Simulation summary

crystal, space group, system, functional, result
CePdSb, P63mc, -, r2SCAN, formation energy -1.19 eV atom⁻¹
Lu₇Ru₂Te₂, "Imm2, No. 44", non-spin-polarized, r2SCAN, V/N 24.7 Å3/atom
ThSnI₆, "P3̄1c, No. 163", -, r2SCAN, formation energy -1.06 eV atom⁻¹
C15b CaMgNi₄, -, -, PBEsol, formation energy -0.19 eV atom⁻¹
Li2TiV2O5, C2/m, -, r2SCAN, formation energy -2.66 eV atom⁻¹
ordered Fe₂Ge₀.₂₅Si₀.₇₅O₄, "P4̄m2, No. 115", -, r2SCAN+U, crystallographic density D_x 5.00 g/cm3
LiFe₂Pd₄Cu, "R3̄m, No. 166", -, r2SCAN, formation energy -0.21 eV atom⁻¹
Hf₉Re₄As, "P6₃/mmc, No. 194", -, r2SCAN, formation energy -0.46 eV atom⁻¹
Ca₃Ni₁₃B₂, "P6/mmm, No. 191", -, PBE, highest magnetic moment on any atom 0.50 μB; saturation magnetisation μ_0M_s 0.15 T; absolute spin polarisation at the Fermi level 50 %; energy advantage of parallel spin alignment over the best alternative arrangement 1 meV per magnetic atom
FeRhO₄, "I4₁md, No. 109", -, r2SCAN+U, highest magnetic moment on any atom 3.71 μB; saturation magnetisation μ_0M_s 0.57 T; absolute spin polarisation at the Fermi level 83 %; energy advantage of parallel spin alignment over the best alternative arrangement 18 meV per magnetic atom
YScF₆, "Fm3̄m, No. 225", -, r2SCAN+U, total magnetic moment per atom 0.00 μ_B/atom
matlockite-type BaBrF, -, -, PBE0, total magnetic moment per atom 0.00 μ_B/atom